DFT results

crystal  symmetry  functional  result
TcBa2KO6  P21/c  r2SCAN meta-GGA  effective electron mass at 2° to the a* axis 1.4 m_e; effective electron mass in the b direction 1.4 m_e; effective mass of electrons at an angle of 2° to the crystallographic c axis 2.0 m_e
CaSeO3  P21/c  r2SCAN+rVV10  effective mass m_n* for electrons 22° away from [101] 1.8 m_e; effective electron mass in the b direction 2.1 m_e; effective mass m_n* for electrons 6° away from [10−1] 3.7 m_e